First-principles data

| formula | symmetry | theory | remark | low-field Hall coefficient R$_{0}$ at T = 295 K [×10⁻¹⁰ m³/C] | Hall mobility limited by electron-phonon scattering at T = 295 K [cm2/V·s] |
|---|---|---|---|---|---|
| ScIr$_{3}$B | Pm$\bar{3}$m | r2SCAN + Boltzmann transport with electron-phonon scattering | this method missed its lab check on Hall coefficients for a constant mean free path | 0.668 | 2.4 |